* amorphous GeS₂ network, reaction Ge-S + H2 → Ge-H + H-S of one molecule with one Ge-S bond, at one 2.14 Å bond picked for a low product, with the attacked Ge bonded to 3 S, and the leaving S to 2 Ge at an angle of 104° to the bond, with the molecule beside it, before it reacts: r²SCAN+rVV10 (remark: a learned potential made the glass) atoms-in-molecules (AIM) charge on the Ge undergoing attack 1.31 e, q_Bader(leaving S) -0.64 e, Bader effective charge of the attacking H atom from the molecule -0.01 e, partial charge (Bader) on the transferred H 0.00 e
* amorphous GeSe network, reaction Ge-Ge + NH3 → Ge-NH2 + H-Ge of one molecule with one Ge-Ge bond, at one 2.6 Å bond picked as typical, with the attacked Ge bonded to 3 Se and 1 Ge, and the leaving Ge to 2 Se and 1 Ge at angles of 94° and 103° to the bond, at the transition state: r²SCAN+rVV10 (remark: a learned potential made the glass; the attacked bond doesn't fully break) atoms-in-molecules (AIM) charge on the Ge undergoing attack 0.98 e, q_Bader(leaving Ge) 0.60 e, q_Bader(N of the molecule) -1.28 e, partial charge (Bader) on the transferred H 0.01 e